Computed values

- (101) surface of α-cristobalite SiO₂ with 4.9 Q³ silanols/nm², band of the O-H stretch of weakly hydrogen-bonded OH bonded to Si (the higher in wavenumber of 2 such; one mode per cell) at the reacting site before the step O-SiMe3* + AlMe2(OiPr) → O-AlMe(OiPr)* + SiMe4 (earlier: SiMe3(NMe2) binds at O-H and loses NMe2 as HNMe2), cell covering 1.6 square nanometres: DFT-PBEsol mean bond distance of the stretching bonds 0.978 Å
- a-InGaZnO₄ with 6.9 surface OH sites per nm², band of the Si-H stretch of SiH2 bonded to two O (the higher in wavenumber of 2 such; one mode per cell) at the reacting site after the step O-H* + O-SiH2(NHtBu)* → (O)2SiH2* + tBuNH2 (earlier: SiH2(NHtBu)2 binds at O-H and loses NHtBu as tBuNH2), cell covering 1.2 square nanometres: DFT-PBEsol (remark: one small patch, and a learned potential made the glass; the product may have lower forms) mean bond distance of the stretching bonds 1.498 Å
- (0001)-oriented α-Al₂O₃ with a hydroxylated surface (15.3 bridging OH sites/nm²), band of the O-H stretch of hydrogen-bonded OH bonded to two Al (the higher in wavenumber of 2 such; one mode per cell) at the reacting site before the step O-SiMe3* + TiCl4 → O-TiCl3* + SiMe3Cl (earlier: SiMe3(NMe2) binds at O-H and loses NMe2 as HNMe2), cell covering 1.4 square nanometres: r2SCAN+rVV10 mean bond distance of the stretching bonds 0.956 Å, longitudinal interatomic force constant (Cartesian IFC) of the bond 50.2 eV/Å², hydrogen-bonding distance r(H···C) 2.00 Å
- otherwise hydrogen-terminated Si(110) surface, band of the Si-H stretch of SiH bonded to three Si (4 modes per cell) at the reacting site after the step BCl3(g) → BCl2* + Cl* (at two bonded surface atoms (bare Si and bare Si)), cell covering 1.3 square nanometres: r2SCAN+rVV10 (remark: the product may have lower forms) mean bond distance of the stretching bonds 1.490 Å, longitudinal interatomic force constant (Cartesian IFC) of the bond 16.2 eV/Å²